First-principles data

With r²SCAN+rVV10, we obtain for a surface Ru atom (bonded to H and 9 Ru, and to C of the adsorbate; level with the adsorbate-free surface's top heavy atom) beside intact adsorbed W(NtBu)2(NMe2)2 on adsorbate-free Ru(0001) (surface coverage 0.63 nm⁻²) (remark: partly dissociated, with a bond stretched by over 18%; at best metastable, as a reacted form is lower) a length of the Ru–H bond of 1.93 Å, a smallest bonded Ru–Ru distance of 2.56 Å, a longest Ru-Ru bond distance of 2.74 Å and a Ru–C bond length to the adsorbate of 2.59 Å.